Calculated properties

compound  method  remark  shortest adatom–W bond length at the global-minimum site [Å]  h_ad at the global-minimum site (zero at the clean surface's outermost atom) [Å]  net atomic charge from Bader analysis at the most stable site [e]  size of the adatom's Hirshfeld spin moment at its lowest-energy binding site [μ_B]
single Bi adatom on clean tetragonal W2N(001) (β-Mo2N structure)  rev-vdW-DF2  the surface is metastable, as it has a lower form  2.94  1.85  -0.23  0.00